## Br3Cu2Rb in No. 63, neutral Cu self-interstitial, 24-atom simulation cell
LDA results
remark: doubtful: the moment doesn't fit the electron count, so bands are partly filled on this k-mesh
total magnetic moment per cell: 0.803 Bohr magnetons
maximum local spin moment: 0.204 Bohr magnetons

## Mo2S3Se in Pmc21, neutral Cu interstitial, 24-atom cell, from the pure elements
HSE06+D3(BJ) results
remark: doubtful: it includes the strain energy of another functional's geometry
defect formation enthalpy ΔHf: 1.08 eV